beta-MoB in Cmcm; DFT-r2SCAN; zz component of the Mo electric-field-gradient tensor in its principal axis system 1.58 ×10²¹ V/m²; asymmetry parameter η of the Mo EFG tensor 0.36; Mo quadrupolar coupling constant CQ (absolute value) 0.840 MHz; highest pure quadrupole resonance frequency of molybdenum 0.246 MHz; zz component of the B electric-field-gradient tensor in its principal axis system -0.18 ×10²¹ V/m²; asymmetry parameter η of the B EFG tensor 0.43
Mg₄Ga₃ in No. 176; DFT-r2SCAN; reflectivity for light of wavelength 450 nm 87 %; reflectivity for light of wavelength 550 nm 86 %; reflectivity for light of wavelength 633 nm 86 %; reflectivity for light of wavelength 650 nm 86 %
Ba₇Fe₅Ge₂O₂₀ in No. 166; r²SCAN+U; mass per unit volume 5.97 g/cm³
C₁₀H₁₈CoN₂O₈ in No. 14; r²SCAN+rVV10 shifted to the HSE06 gap; n(0) 1.60; optical dielectric constant 2.57; real refractive index (589 nm) 1.62; Δn(λ → ∞) 0.150; birefringence at a wavelength of 589 nm 0.161; Abbe number (νd) 41
Au(SeH)Se in No. 12; r²SCAN+rVV10; computed E_gap with SO coupling 0.00 eV
Li4MnSnW2O12 in P1; r²SCAN+U; net magnetic moment μ 0.15 μ_B/atom
CuIn₃Se₅ in No. 1; r²SCAN+rVV10; mean atomic volume 26.7 Å³/atom
Na₃Tl(PO₄)₂ in No. 12; DFT-r2SCAN; ⟨V_Bader⟩(Na) 8.3 Å³; ⟨V_Bader⟩(Tl) 15.3 Å³; ⟨V_Bader⟩(P) 2.9 Å³; ⟨V_Bader⟩(O) 15.5 Å³